DFT results

MACE-MPA-0 (machine-learned potential) gives W2Si in Fddd a ΔHf of -0.1 eV/atom. HSE06 gives CeHg in Pm-3m a magnetization M of 0.9 μB/atom.